First-principles data

rVV10 predicts that MoWS₂Se₂ (No. 12) has a lowest optical phonon frequency at Γ (imaginary shown as negative) of 18.89 cm^-1. DFT (PBEsol) predicts that PdAuNiSn2 (P3m1) has a lowest optical phonon frequency at Γ (imaginary shown as negative) of 60.91 cm^-1.